Computed values

When the reaction NH3* → NH2* + H* on Ru(10-15) precovered with 8.9 O per nm² (1.35 nm² cell) is calculated with r²SCAN+rVV10//rev-vdW-DF2 (remark: not checked against measurements; the layer rearranges into a higher form than its reference, and a lower one may exist; the search may have missed a lower arrangement of the layer), the reaction energy (each species adsorbed separately) is 0.84 eV.